First-principles data

Compound  Space group  Case  Theory  Lowest q = 0 optical phonon frequency ν$_{opt}$ (minus sign if imaginary) [cm⁻¹]
GeLaNi  #109  -  DFT (PBEsol)  58.31
HfS$_4$Sn  #156  +4.5% uniaxial strain along [1-100]  rev-vdW-DF2  18.37